vacancy-ordered double perovskite Rb2PtCl6 (Fm-3m): calculated and measured properties

Formation energy: calculated: PET-OMat-S (machine-learned potential) -1.432 eV/atom; PBEsol -1.307 eV/atom; HSE06 -1.361 eV/atom; WC -1.45 eV/atom; HSEsol -1.396 eV/atom; r2SCAN -1.477 eV/atom; RPBE -1.459 eV/atom; MACE-MPA-0 (machine-learned potential) -1.363 eV/atom; PBE -1.289 eV/atom | experiment: -1245.6 kJ/mol, or -1.4344 eV/atom (formation enthalpy, 298 K)